| Compound | Symmetry | Theory | Result |
|---|---|---|---|
| AgCu5 | P4/mmm | PET-OMAD-S (machine-learned potential) | elastic constant C44 77.83 GPa; Hill-averaged Poisson ratio 0.348; aggregate compressional wave velocity VP 4.671 km s⁻¹; transverse sound velocity vt of the polycrystalline aggregate 2.253 km s⁻¹; elastic-constant Debye temperature TD 326.9 K |
| W2RuCuAl8 | P312 | MACE-MPA-0 (machine-learned potential) | elastic constant C44 67.46 GPa; Hill-averaged Poisson ratio 0.332 |
| Sn3Si2 | I4_1/amd | HISS | elastic constant C44 49.58 GPa; Hill-averaged Poisson ratio 0.236; empirically predicted hardness HV 6.302 GPa; aggregate compressional wave velocity VP 4.965 km s⁻¹; transverse sound velocity vt of the polycrystalline aggregate 2.919 km s⁻¹; elastic-constant Debye temperature TD 317.4 K |
| CsPdO6Cl | P312 | MACE-MPA-0+D3(BJ) (machine-learned potential) | elastic constant C44 6.06 GPa; Hill-averaged Poisson ratio 0.370; aggregate compressional wave velocity VP 3.965 km s⁻¹; transverse sound velocity vt of the polycrystalline aggregate 1.803 km s⁻¹; elastic-constant Debye temperature TD 239.9 K |